Simulation summary

Al3LiSiAs2 (P3m1), carriers: holes
functional: full matrix elements in PBEsol, on HSE06's bands
μ_p (full-matrix-element calculation): 190 cm²/Vs

SiC (Pnnm), carriers: holes
functional: full matrix elements in PBEsol, on HSE06's bands
μ_p (full-matrix-element calculation): 140 cm²/Vs

InAl3Sb4 (P-43m)
functional: full matrix elements in PBEsol, on HSE06's bands
μ_p (full-matrix-element calculation): 420 cm²/Vs

Bi2TeSe2 (P-3m1), carriers: holes
functional: full matrix elements in PBEsol, on HSE06's bands
μ_p (full-matrix-element calculation): 17 cm²/Vs

NaCl-type gallium nitride
functional: full matrix elements in PBEsol, on HSE06's bands
μ_p (full-matrix-element calculation): 92 cm²/Vs

hexagonal diamond silicon (P6_3/mmc), carriers: holes
functional: full matrix elements in PBEsol, on HSE06's bands
μ_p (full-matrix-element calculation): 1300 cm²/Vs

indium monotelluride (Pnnm), carriers: holes
functional: full matrix elements in PBEsol, on HSE06's bands
μ_p (full-matrix-element calculation): 150 cm²/Vs

wurtzite GeSi, carriers: holes
functional: full matrix elements in PBEsol, on HSE06's bands
μ_p (full-matrix-element calculation): 4400 cm²/Vs

CdAg2SiTeS3 (Cm)
functional: full matrix elements in PBEsol, on HSE06's bands
μ_p (full-matrix-element calculation): 32 cm²/Vs

BiAuBa2 (Fm-3m), carriers: holes
functional: full matrix elements in PBEsol, on HSE06's bands
μ_p (full-matrix-element calculation): 320 cm²/Vs

chalcopyrite CuBS2, carriers: holes
functional: full matrix elements in PBEsol, on HSE06's bands
μ_p (full-matrix-element calculation): 350 cm²/Vs

c-zirconium(IV) nitride, carriers: holes
functional: full matrix elements in PBEsol, on HSE06's bands
μ_p (full-matrix-element calculation): 160 cm²/Vs